Simulation summary

SiBr4 adsorbed on Si-terminated ZrSi2(021) (axes c < a < b) / r²SCAN+rVV10//rev-vdW-DF2 (remark: the same calculation in rev-vdW-DF2 missed its lab check on binding energies) / harmonic Gibbs free energy of adsorption at 10 Pa and 200 °C 0.78 eV / harmonic Gibbs free energy of adsorption at 10 Pa and 300 °C 1.03 eV / harmonic Gibbs free energy of adsorption at 10 Pa and 400 °C 1.27 eV
AlF2I adsorbed on Al/Rh-terminated RhAl(110) / r²SCAN+rVV10//rev-vdW-DF2 (remark: the same calculation in rev-vdW-DF2 missed its lab check on binding energies; a pose with a barely broken bond is lower; some starts fell apart, so it may be short-lived) / harmonic Gibbs free energy of adsorption at 10 Pa and 200 °C -0.92 eV / harmonic Gibbs free energy of adsorption at 10 Pa and 300 °C -0.64 eV / harmonic Gibbs free energy of adsorption at 10 Pa and 400 °C -0.37 eV
SiH3CH3 adsorbed on Ni/Si-terminated NiSi(010) (axes b < a < c) / optB88-vdW//rev-vdW-DF2 (remark: the same calculation in rev-vdW-DF2 missed its lab check on binding energies) / harmonic Gibbs free energy of adsorption at 10 Pa and 200 °C 0.42 eV / harmonic Gibbs free energy of adsorption at 10 Pa and 300 °C 0.67 eV / harmonic Gibbs free energy of adsorption at 10 Pa and 400 °C 0.91 eV
PtF2 adsorbed on Si-terminated PtSi(011) (axes b < a < c) / r²SCAN+rVV10//rev-vdW-DF2 (remark: the same calculation in rev-vdW-DF2 missed its lab check on binding energies; some starts fell apart, so it may be short-lived) / harmonic Gibbs free energy of adsorption at 10 Pa and 200 °C -2.43 eV / harmonic Gibbs free energy of adsorption at 10 Pa and 300 °C -2.19 eV / harmonic Gibbs free energy of adsorption at 10 Pa and 400 °C -1.96 eV
SiBr₄ on (131)-oriented C54 TiSi₂ with a mixed Si/Ti terminating layer (crystal axes chosen so that a < b < c) / r²SCAN+rVV10//rev-vdW-DF2 (remark: the same calculation in rev-vdW-DF2 missed its lab check on binding energies; a pose with a barely broken bond is lower; some starts fell apart, so it may be short-lived) / harmonic Gibbs free energy of adsorption at 10 Pa and 200 °C 0.35 eV / harmonic Gibbs free energy of adsorption at 10 Pa and 300 °C 0.59 eV / harmonic Gibbs free energy of adsorption at 10 Pa and 400 °C 0.81 eV
HCHO adsorbate on the Co/Si-terminated CoSi(100) facet / RPBE//rev-vdW-DF2 (remark: the same calculation in rev-vdW-DF2 missed its lab check on binding energies) / harmonic Gibbs free energy of adsorption at 10 Pa and 200 °C 0.47 eV / harmonic Gibbs free energy of adsorption at 10 Pa and 300 °C 0.73 eV / harmonic Gibbs free energy of adsorption at 10 Pa and 400 °C 0.98 eV
O2 adsorbed on Si/Ti-terminated Ti5Si3(0001) / optB88-vdW//rev-vdW-DF2 (remark: the same calculation in rev-vdW-DF2 missed its lab check on binding energies; the program warned about an electronic state; some starts fell apart, so it may be short-lived) / harmonic Gibbs free energy of adsorption at 10 Pa and 200 °C -1.30 eV / harmonic Gibbs free energy of adsorption at 10 Pa and 300 °C -1.05 eV / harmonic Gibbs free energy of adsorption at 10 Pa and 400 °C -0.81 eV
Al(CH₃CH(CH₂)CH₃)2F(ads) on aluminum/cobalt-terminated CoAl(110) / rev-vdW-DF2 (remark: this method missed its lab check on binding energies; some starts fell apart, so it may be short-lived) / harmonic Gibbs free energy of adsorption at 10 Pa and 200 °C -0.53 eV / harmonic Gibbs free energy of adsorption at 10 Pa and 300 °C -0.21 eV / harmonic Gibbs free energy of adsorption at 10 Pa and 400 °C 0.10 eV
CH₃CH(CH₃)NCHCH₃ adsorbate on the Al/Ni-terminated NiAl(110) facet / rev-vdW-DF2 (remark: this method missed its lab check on binding energies) / harmonic Gibbs free energy of adsorption at 10 Pa and 200 °C 0.34 eV / harmonic Gibbs free energy of adsorption at 10 Pa and 300 °C 0.60 eV / harmonic Gibbs free energy of adsorption at 10 Pa and 400 °C 0.86 eV
Al(CH3CH(CH2)CH3)2(acac) adsorbed on Al-terminated θ-CuAl2(001), acac: acetylacetonate / rev-vdW-DF2 (remark: this method missed its lab check on binding energies) / harmonic Gibbs free energy of adsorption at 10 Pa and 200 °C -0.39 eV / harmonic Gibbs free energy of adsorption at 10 Pa and 300 °C -0.04 eV / harmonic Gibbs free energy of adsorption at 10 Pa and 400 °C 0.31 eV
C₂H₄/Ru(101̄5) adsorption system / rev-vdW-DF2 (remark: this method missed its lab check on binding energies) / harmonic Gibbs free energy of adsorption at 10 Pa and 200 °C -0.60 eV / harmonic Gibbs free energy of adsorption at 10 Pa and 300 °C -0.35 eV / harmonic Gibbs free energy of adsorption at 10 Pa and 400 °C -0.11 eV
adsorbed BH₂OC(CF₃)(CHC(CF₃)(O)) on Cu(111) / r²SCAN+rVV10//rev-vdW-DF2 (remark: the same calculation in rev-vdW-DF2 missed its lab check on binding energies; some starts fell apart, so it may be short-lived) / harmonic Gibbs free energy of adsorption at 10 Pa and 200 °C 0.36 eV / harmonic Gibbs free energy of adsorption at 10 Pa and 300 °C 0.64 eV / harmonic Gibbs free energy of adsorption at 10 Pa and 400 °C 0.93 eV
surface-bound HBr on aluminum-terminated Al₃Ti(110) / rev-vdW-DF2 (remark: this method missed its lab check on binding energies) / harmonic Gibbs free energy of adsorption at 10 Pa and 200 °C 0.71 eV / harmonic Gibbs free energy of adsorption at 10 Pa and 300 °C 0.91 eV / harmonic Gibbs free energy of adsorption at 10 Pa and 400 °C 1.11 eV
Si2Cl6 adsorbed on Co/Si-terminated CoSi2(110) / r²SCAN+rVV10//rev-vdW-DF2 (remark: the same calculation in rev-vdW-DF2 missed its lab check on binding energies) / harmonic Gibbs free energy of adsorption at 10 Pa and 200 °C 0.64 eV / harmonic Gibbs free energy of adsorption at 10 Pa and 300 °C 0.90 eV / harmonic Gibbs free energy of adsorption at 10 Pa and 400 °C 1.15 eV
adsorbed WCl₆ on Si-terminated tetragonal WSi₂(112) / r²SCAN+rVV10//rev-vdW-DF2 (remark: the same calculation in rev-vdW-DF2 missed its lab check on binding energies; some starts fell apart, so it may be short-lived) / harmonic Gibbs free energy of adsorption at 10 Pa and 200 °C -1.62 eV / harmonic Gibbs free energy of adsorption at 10 Pa and 300 °C -1.38 eV / harmonic Gibbs free energy of adsorption at 10 Pa and 400 °C -1.14 eV
SiH₂F₂/Mo(110) adsorption system / optB88-vdW//rev-vdW-DF2 (remark: the same calculation in rev-vdW-DF2 missed its lab check on binding energies; some starts fell apart, so it may be short-lived) / harmonic Gibbs free energy of adsorption at 10 Pa and 200 °C -0.76 eV / harmonic Gibbs free energy of adsorption at 10 Pa and 300 °C -0.51 eV / harmonic Gibbs free energy of adsorption at 10 Pa and 400 °C -0.26 eV
HCl/W(110) adsorption system / r²SCAN+rVV10//rev-vdW-DF2 (remark: the same calculation in rev-vdW-DF2 missed its lab check on binding energies) / harmonic Gibbs free energy of adsorption at 10 Pa and 200 °C 0.55 eV / harmonic Gibbs free energy of adsorption at 10 Pa and 300 °C 0.74 eV / harmonic Gibbs free energy of adsorption at 10 Pa and 400 °C 0.94 eV
CH₃CH₂CH₂CH₃ adsorbate on the Al/Sc-terminated Al₃Sc(111) facet / rev-vdW-DF2 (remark: this method missed its lab check on binding energies) / harmonic Gibbs free energy of adsorption at 10 Pa and 200 °C 0.71 eV / harmonic Gibbs free energy of adsorption at 10 Pa and 300 °C 0.93 eV / harmonic Gibbs free energy of adsorption at 10 Pa and 400 °C 1.16 eV
O3 adsorbed on Pt(111) / r²SCAN+rVV10//rev-vdW-DF2 (remark: the same calculation in rev-vdW-DF2 missed its lab check on binding energies) / harmonic Gibbs free energy of adsorption at 10 Pa and 200 °C -1.04 eV / harmonic Gibbs free energy of adsorption at 10 Pa and 300 °C -0.80 eV / harmonic Gibbs free energy of adsorption at 10 Pa and 400 °C -0.55 eV
surface-bound AlHI₂ on aluminum-terminated Al₃Ta(110) / rev-vdW-DF2 (remark: this method missed its lab check on binding energies) / harmonic Gibbs free energy of adsorption at 10 Pa and 200 °C -1.15 eV / harmonic Gibbs free energy of adsorption at 10 Pa and 300 °C -0.88 eV / harmonic Gibbs free energy of adsorption at 10 Pa and 400 °C -0.60 eV
surface-bound CH₃OH on silicon-terminated Mo₅Si₃(110) / optB88-vdW//rev-vdW-DF2 (remark: the same calculation in rev-vdW-DF2 missed its lab check on binding energies) / harmonic Gibbs free energy of adsorption at 10 Pa and 200 °C 0.58 eV / harmonic Gibbs free energy of adsorption at 10 Pa and 300 °C 0.83 eV / harmonic Gibbs free energy of adsorption at 10 Pa and 400 °C 1.07 eV
BH₂Cl/Ir(111) adsorption system / r²SCAN+rVV10//rev-vdW-DF2 (remark: the same calculation in rev-vdW-DF2 missed its lab check on binding energies) / harmonic Gibbs free energy of adsorption at 10 Pa and 200 °C -1.20 eV / harmonic Gibbs free energy of adsorption at 10 Pa and 300 °C -0.94 eV / harmonic Gibbs free energy of adsorption at 10 Pa and 400 °C -0.69 eV
adsorbed Al(N(CH₃)₂)F₂ on the mixed Al–Ir-terminated (110) facet of IrAl / r²SCAN+rVV10//rev-vdW-DF2 (remark: the same calculation in rev-vdW-DF2 missed its lab check on binding energies) / harmonic Gibbs free energy of adsorption at 10 Pa and 200 °C -1.45 eV / harmonic Gibbs free energy of adsorption at 10 Pa and 300 °C -1.16 eV / harmonic Gibbs free energy of adsorption at 10 Pa and 400 °C -0.87 eV
CH₃CCH on Ni-terminated δ-Ni₂Si(100), indexed with b < a < c / optB88-vdW//rev-vdW-DF2 (remark: the same calculation in rev-vdW-DF2 missed its lab check on binding energies) / harmonic Gibbs free energy of adsorption at 10 Pa and 200 °C -0.59 eV / harmonic Gibbs free energy of adsorption at 10 Pa and 300 °C -0.32 eV / harmonic Gibbs free energy of adsorption at 10 Pa and 400 °C -0.06 eV